Computed values

compound, symmetry, system, functional, remark, result
Zr5NbC5, C2/m, "(100) surface, 14.7 Å film", BLYP, -, density of states within about 0.2 eV of the Fermi level 0.403 states/eV per atom
(100) Cr1 O4 Ru1 surface, Cmmm, film thickness 12.6 Å, r²SCAN, doubtful, surface energy 1.16 J/m²
As1 Cs2 K2 Mg4 Sb3, I4mm, -, HSE, -, calculated band gap 1.59 eV
RuCo2AlC, P4/mmm, "neutral Co-on-Ru antisite, 30-atom cell", GGA-PBEsol, -, density of states within about 0.4 eV of the Fermi level 0.683 states/eV per atom; spin polarisation near the Fermi level -13.00 %; net spin moment of the cell 4.025 μB; largest spin moment on one atom 0.381 μB